[r2SCAN+rVV10] a-Ta2O5-HfO2-Al2O3 (39.1 mol% Ta2O5 and 17.2 mol% Al2O3, balance HfO2) (remark: a learned potential made the glass): density = 7.49 g/cm³
[a learned potential] amorphous Si64Mg24Al12 oxide: density = 2.420 g/cm³, number density = 72.540 atoms/nm³, mean coordination of the cations = 4.183
[r2SCAN+rVV10] a-Zn0.6Sn0.23In0.17O1.315 (remark: a learned potential made the glass): density = 6.170 g/cm³, Young's modulus = 104.087 GPa, mean coordination of the cations = 4.831, mean bond length = 2.040 Å, formation energy = -1.658 eV/atom
[r2SCAN+rVV10] amorphous Si83Zr17 oxide (remark: a learned potential made the glass): density = 2.66 g/cm³
[r2SCAN+rVV10] a-SiO2-HfO2-La2O3 (41.4 mol% HfO2 and 14.9 mol% La2O3, balance SiO2) (remark: a learned potential made the glass): density = 5.89 g/cm³
[r2SCAN+rVV10] a-Si0.65Al0.27La0.08O0.68N0.76 (remark: a learned potential made the glass): density = 3.288 g/cm³, Young's modulus = 165.445 GPa, mean coordination of the cations = 4.348, mean bond length = 1.867 Å, formation energy = -2.028 eV/atom
[r2SCAN+rVV10] amorphous Sn29Al27Si23In21 oxide (remark: a learned potential made the glass): density = 4.872 g/cm³, Young's modulus = 111.918 GPa, mean coordination of the cations = 5.041, mean bond length = 1.947 Å, formation energy = -2.390 eV/atom
[r2SCAN+rVV10] a-Al2O3-P2O5-SiO2-B2O3 (19.8 mol% SiO2, 12.6 mol% P2O5 and 6.3 mol% B2O3, balance Al2O3) (remark: a learned potential made the glass): density = 2.78 g/cm³